| Compound | Symmetry | System | Functional | Remark | Result |
|---|---|---|---|---|---|
| a-InGaZnO4 cooled at a rate of 270 × 10¹² K/s | - | In atom (neighbours O at 2.04, 2.25 and 2.36 Å; H at 1.92 Å; nearest metal In at 3.30 Å; 1.8 Å from the defect) with the most spin in its sphere at an O vacancy holding one H (charge 0; as H on metal; the missing O was bonded to 2 In and 1 Zn; nearest metals In at 1.8 Å, In at 2.0 Å, In at 2.6 Å, Ga at 3.2 Å and Ga at 3.3 Å) | LAK on r2SCAN geometries | a learned potential made the glass; this form is never the stable one in HSE06 | s-orbital spin population in the atom's PAW sphere 0.143 electrons; α minus β p-electron population in the atom's PAW sphere 0.101 electrons; net spin of d character in the atom's projector augmented-wave sphere -0.002 electrons |
| slab model of the monoclinic ZrO2 (010) surface (P21/c, free-standing, 6 cation layers) | - | O adatoms bound as peroxide, 2 per 27 Å² on each surface | LDA on r2SCAN+rVV10 geometries | not checked against measurements | E_surf (mean of both faces, relative to the crystal and free O2 at 0 K) 1.05 J m⁻²; energy with respect to the bulk monoclinic (P21/c) phase and isolated O2 at 0 K 293.2 meV per cation; ΔE per O added as peroxide (from bare film + O2, ΔE < 0 favourable) -0.442 eV; vacuum-level difference ΔE_vac between the two sides (absolute value) 0.01 eV |
| amorphous mixed oxide of indium, gallium and zinc in the atomic proportions 2:1:1 | - | O atom (neighbours In at 2.05 Å (which has 5 O), In at 2.09 Å (6 O), In at 2.29 Å (4 O); 2.26 Å from the defect) at an O vacancy holding one H (charge -1; as H on metal; the missing O was bonded to 3 In and 1 Zn; nearest metals Ga at 1.6 Å, In at 1.7 Å, In at 2.4 Å, Zn at 3.0 Å and In at 3.6 Å) | LAK on r2SCAN geometries | such values missed their lab check; a learned potential made the glass; metals trap two of the electrons, and in HSE06 such forms are almost never as stable as charge +1 | electric quadrupole coupling constant C_Q of the O-17 nucleus 5.12 MHz; electric-field-gradient (EFG) asymmetry η 0.62 |
| GaF3(01-12) surface with one added formula unit of GaF3 | - | reaction Ga* + 3 F* + Al(CH3)3(g) → GaF2(CH3)(g) + AlF(CH3)2(g) at the added Ga atom (originally bonded to 6 F), surface area of 2.01 nm² per cell | HSE06-D3(BJ)//r2SCAN+rVV10 | r2SCAN+rVV10 missed its lab check on which materials etch | overall reaction energy per removed atom 0.90 eV |
| dissociation of adsorbed RhCl3 into adsorbed RhCl2 and Cl on Rh(211) | - | - | harmonic transition-state theory on RPBE//rev-vdW-DF2 | it probably has a faster way to split | log10 of the forward rate coefficient in s⁻¹ at 200 °C 11.7; log10 of the forward rate coefficient in s⁻¹ at 300 °C 11.9; log10 of the forward rate coefficient in s⁻¹ at 400 °C 11.9; log₁₀(k_−1/s⁻¹), reverse step, per site with θ = 1 for each reacting adsorbate, T = 300 °C 6.4; log10 of the reaction probability per gas-surface collision at 300 °C 0.0 |
| reaction CH3C(CH3)N* + O* → CH3C(CH2)N* + OH* on the Mo(111) surface | - | - | RPBE//rev-vdW-DF2 | - | transition-state energy relative to the separately adsorbed reactants 0.53 eV |
| Ru(0001) with one hcp-bound O atom per four top-layer Ru atoms (2×2 periodicity) | - | Hf atom (bonded to 4 F, and to O of the surface) of intact adsorbed HfF4, adsorbate coverage of 0.99 per nm² | r2SCAN on r2SCAN+rVV10 geometries | - | Bader charge on Hf in the ground state 2.67 e; Bader atomic charge q(Hf) in the core-hole final state, hole charge counted 2.72 e; adsorbate Bader electron gain in the core-hole state (overstates charge transfer) 0.70 |
| gas-phase ligand-exchange reaction MoO2Br2 + SiH(CH3)3 → MoH(O)2Br + SiBr(CH3)3 | - | - | r2SCAN-D4//ωB97X-D3(BJ) | not checked against measurements | activation enthalpy ΔH‡ at 298 K for the singlet pathway from isolated reactants 79.2 kJ/mol |
| reaction CoF2(OH)(g) + e⁻ → CoF(OH)(g) + F⁻(g) | - | - | B2GP-PLYP-D3(BJ)//ωB97X-D3(BJ) | not checked against measurements; an electronic state is unsure | reaction threshold energy from thermochemistry at 0 K -0.36 eV |
| α-Ti2Be17 | - | after r2SCAN structural relaxation | r2SCAN | - | ρ₀λ product along a (constant mean free path approximation) 17.2 ×10⁻¹⁶ Ω m²; ρλ along the c axis at constant λ 18.1 ×10⁻¹⁶ Ω m²; ρ0λ from the directionally averaged conductivity in the constant-mean-free-path approximation 17.5 ×10⁻¹⁶ Ω m² |
| gaseous WF6(NMe3) | - | name: hexafluoro(trimethylamine)tungsten | binary-encounter-Bethe (BEB) theory on Hartree-Fock orbitals with an ωB97M-V threshold | not checked against measurements; Hartree-Fock's electronic state may differ from DFT's | total ionization cross section at an incident electron energy of 12 eV 0.0596 Å²; total ionization cross section at an incident electron energy of 15 eV 0.330 Å²; total ionization cross section at an incident electron energy of 20 eV 2.37 Å²; total ionization cross section at an incident electron energy of 30 eV 8.13 Å²; total ionization cross section at an incident electron energy of 50 eV 14.4 Å²; total ionization cross section at an incident electron energy of 70 eV 16.9 Å² |
| RP Sr3Ti2O7 | - | (001) film at -2% biaxial strain, space group Ccce | r2SCAN+rVV10 | not checked against measurements | ECN of Ti 5.9; largest deviation of Ti from its ideal lattice site 0.03 Å; largest deviation of O from its ideal lattice site 0.12 Å |
| pyridine adsorbed on chlorinated monoclinic HfO2(-111), with 2.3 terminal Cl and 6.9 bridging Cl per nm² | - | molecularly adsorbed at 0.76 per nm² | HSE06-D3//r2SCAN+rVV10 | not checked against measurements | E_slab+ads − E_slab − E_ads,free -0.55 eV |
| cubic tantalum carbide | Fm-3m, #225 | Cu dissolved, rich conditions defined by equilibrium with the elemental solids or by vacancy formation energies falling to zero, other intermetallic or compound phases disregarded | RPBE on r2SCAN geometries | not checked against measurements | activation energy for interstitial diffusion at equilibrium under Ta-rich conditions, referenced to the most stable site 5.87 eV; activation energy for interstitial diffusion at equilibrium under C-rich conditions, referenced to the most stable site 6.10 eV |
| gas-phase dissociative ionization e⁻ + Et2S2 → CH3CHSSCH2CH3 + H⁺ + 2 e⁻ | - | parent molecule: diethyl disulfide | PBE0-D3(BJ)//ωB97X-D3(BJ) | not checked against measurements | reaction threshold energy from thermochemistry at 0 K 17.44 eV |
| α-cristobalite SiO2(101) featuring 4.9 non-geminal silanols per nm², after F-for-OH exchange of 4.9 per nm² | - | reaction OH(surface) + HF(g) → F(surface) + H2O(g), surface area of 1.63 nm² per cell | rev-vdW-DF2//r2SCAN+rVV10 | not checked against measurements | mean ΔE_rxn from zero up to this coverage -0.31 eV; average reaction energy from 3.7 per nm² to this coverage -0.29 eV |